{"formula": "one HCl on free-standing 1L h-BN with a ring hexavacancy (6 edge atoms, one H each)", "xc": "RPBE-D3(0) on r²SCAN+rVV10 geometries", "remark": "r2SCAN+rVV10 missed its lab check on the few such cases measured; partly strain, at r2SCAN+rVV10's lattice constant", "energy relative to the free gas (at the transition state for passing through) [eV]": 1.61, "barrier to pass through the sheet from its physisorption well [eV]": 1.89}
{"formula": "one O2 molecule on free-standing monolayer 1H-MoS2 with one S vacancy in the upper face", "xc": "r²SCAN+rVV10", "remark": "r2SCAN+rVV10 missed its lab check on the few such cases measured; bonds of the sheet break open; one such state, which may not be the lowest", "energy relative to the free gas (dissociated and chemisorbed) [eV]": -3.58}